Simulation summary

r2SCAN with HSE06's shift run on Ge0.45Se0.37Si0.18 glass (remark: a learned potential made the glass; this method failed a lab check: Tauc gap, between like materials) finished: calculated Tauc gap = 1.022 eV
r2SCAN with HSE06's shift run on Se0.66Sb0.27In0.07 glass finished: calculated Tauc gap = 1.470 eV, refractive index at 1550 nm = 3.029
r2SCAN with HSE06's shift run on Te0.61Sb0.39 glass (remark: a learned potential made the glass; this method failed a lab check: Tauc gap, between like materials) finished: calculated Tauc gap = 0.679 eV
r2SCAN with HSE06's shift run on antimony-selenium glass (60 at.% Sb and 40 at.% Se) (remark: a learned potential made the glass; this method failed a lab check: Tauc gap, between like materials) finished: calculated Tauc gap = 0.539 eV
r2SCAN with HSE06's shift run on amorphous Sb10Te82Se8 finished: calculated Tauc gap = 0.761 eV, refractive index at 1550 nm = 4.502